[r²SCAN+SOC] tetragonal Cl₅CsK₂Mn (I4/mcm): Mn orbital moment for magnetization along the c axis = 0.004 Bohr magnetons, orbital moment μL of Mn for spins parallel to the a axis = 0.005 Bohr magnetons
[r²SCAN+SOC] LaNi3 (R-3m): MAE per unit volume = -0.047 MJ/m³, magnetocrystalline anisotropy (MCA) = -0.0066 meV per magnetic atom
[r2SCAN] orthorhombic FeIrNbRu (Pmmm): Nb-site field-gradient asymmetry parameter = 0.01
[r²SCAN+SOC] hexagonal AsC₂Cr₄Zn (P6̄m2): MAE per unit volume = -0.44 MJ/m³, magnetocrystalline anisotropy (MCA) = -0.067 meV per magnetic atom
[r2SCAN] orthorhombic GeInLa₃ (Fmmm): indium electric field gradient (Vzz) = 4.55 ×10²¹ V/m², In-site field-gradient asymmetry parameter = 0.02, absolute value of eQV_zz/h at the indium nucleus = 84.9 MHz, frequency of the uppermost In NQR line = 14.2 MHz, germanium electric field gradient (Vzz) = 8.91 ×10²¹ V/m², Ge-site field-gradient asymmetry parameter = 0.20
[r2SCAN] orthorhombic Au₂GeMg₅ (Pbam): gold electric field gradient (Vzz) = 13.6 ×10²¹ V/m², Au-site field-gradient asymmetry parameter = 0.10, absolute value of eQV_zz/h at the gold nucleus = 179 MHz, frequency of the uppermost Au NQR line = 89.8 MHz
[r2SCAN] monoclinic AmO₃Rb₂ (C2/m): energy separation between the spin-up and spin-down valence band maxima = 1.53 eV, opposite-spin conduction band edge above the CBM = 2.08 eV
[r²SCAN with HSE06 band edges] hexagonal BBi₃O₉Te (P6₃), Sn-on-Bi substitution, growth conditions most conducive to defect formation: formation energy at the VBM for charge state +1 = -0.61 eV
[r²SCAN with HSE06 band edges] monoclinic O₉Te₂V₂ (P2₁/c), antisite Te on the vanadium sublattice, 4e site at (-0.0, 0.25, 0.04), most favorable growth conditions for the defect: formation energy at the VBM for charge state +1 = -1.00 eV, formation energy at the VBM for charge state 0 = 1.34 eV, formation energy at the VBM for charge state -1 = 3.85 eV
[GW (G0W0@r²SCAN)] tetragonal AgAsMgO₄ (I4̄): theoretical energy gap = 4.98 eV
[r2SCAN] orthorhombic Hg₂O₃Zn (Cmc2₁): mercury electric field gradient (Vzz) = 13.2 ×10²¹ V/m², Hg-site field-gradient asymmetry parameter = 0.41, absolute value of eQV_zz/h at the mercury nucleus = 123 MHz, frequency of the uppermost Hg NQR line = 63.3 MHz
[r2SCAN] tetragonal Au₂PtY (I4/mmm), Mössbauer hyperfine parameters of 197Au: quadrupole splitting (QS) at the Au site = -0.07 mm/s, gold electric field gradient (Vzz) = -0.66 ×10²¹ V/m², Au-site field-gradient asymmetry parameter = 0.00
[r2SCAN] rhombohedral AuCo₃Si₆ (R3̄m), Mössbauer hyperfine parameters of 197Au: quadrupole splitting (QS) at the Au site = -4.69 mm/s, gold electric field gradient (Vzz) = -44.2 ×10²¹ V/m², Au-site field-gradient asymmetry parameter = 0.00
[r2SCAN] orthorhombic Au₂CuHf₂ScZn₃ (Amm2): gold electric field gradient (Vzz) = 28.1 ×10²¹ V/m², Au-site field-gradient asymmetry parameter = 0.19, absolute value of eQV_zz/h at the gold nucleus = 371 MHz, frequency of the uppermost Au NQR line = 187 MHz
[r²SCAN with HSE06 band edges] orthorhombic ordered Cd₀.₇₅Zn₀.₂₅O (Pmn2₁), Cl-on-O substitution, Wyckoff site 4b, x = 0.23, y = 0.68, z = 0.6, growth conditions minimizing the defect formation energy (remark: further charges may be stable; Its formation energy is below zero at every Fermi level, so either the crystal takes up this defect in bulk, or a competing phase that would limit it isn't listed): formation energy at the VBM for charge state +1 = -1.72 eV, formation energy at the VBM for charge state 0 = -0.43 eV
[r²SCAN+SOC] WNiP2 (P63/mmc) (remark: The undoped crystal's own electrons and holes change the coefficient by 10 μV/K or more up to 10²¹ per cm³ at 300 K, up to 10²¹ at 600 K and up to 10²¹ at 900 K, and the second set's often at heavier doping and lower temperature too. Those values, of which some even have their sign reversed, hang on the overlap, and on giving electrons and holes the same relaxation time. r2SCAN can close a real gap. HSE06 gives these bands no gap): thermopower S (undoped, a direction, 300 K) = -7 uV/K, thermopower S (undoped, c direction, 300 K) = 8 uV/K
[r²SCAN+SOC] monoclinic Cr₂Se₆TiTl₂ (C2/m): mL(Cr) with the spin axis along [1 0 −0.17] = -0.005 Bohr magnetons, μ_orb of Cr (spins ∥ b) = -0.003 Bohr magnetons
[r²SCAN+rVV10 with HSE06 band edges] hexagonal antiperovskite Ba₃NSb (P6₃/mmc), N self-interstitial, growth conditions most conducive to defect formation: midgap formation energy = 1.21 eV
[r²SCAN+SOC] monoclinic GaLa₂N₃ (C2/c): ratio of electrical conductivity to relaxation time along the highest-conductivity axis at 900 K without doping = 3e-05 ×10¹⁸ per Ω m s, second-highest principal conductivity over scattering time at 900 K without doping = 2.3e-05 ×10¹⁸ per Ω m s, undoped electrical conductivity over relaxation time along the third principal axis at 900 K = 1.9e-05 ×10¹⁸ per Ω m s
[r2SCAN] Hf2MnIr (Fm-3m): E_hull = 39 meV atom⁻¹
[r²SCAN+rVV10] monoclinic AsBrHg (P2₁/m): mercury electric field gradient (Vzz) = -33.6 ×10²¹ V/m², Hg-site field-gradient asymmetry parameter = 0.43, absolute value of eQV_zz/h at the mercury nucleus = 314 MHz, frequency of the uppermost Hg NQR line = 162 MHz
[HSE06] CaZnFe(AsO4)2(O2) (P-1): theoretical Eg^dir = 2.58 eV
[r²SCAN+SOC] tetragonal MgMn₂Ni₉ (P4/mmm): MAE per unit volume = -0.14 MJ/m³, magnetocrystalline anisotropy (MCA) = -0.012 meV per magnetic atom
[HSE06+SOC] MgZn4Te5 (P3m1), holes: Seebeck coefficient at 900 K and a carrier concentration of 1e+18 cm⁻³ = 593 uV/K, Seebeck coefficient at 900 K and a carrier concentration of 1e+19 cm⁻³ = 397 uV/K, Seebeck coefficient at 900 K and a carrier concentration of 1e+20 cm⁻³ = 218 uV/K, Seebeck coefficient at 900 K and a carrier concentration of 1e+21 cm⁻³ = 82 uV/K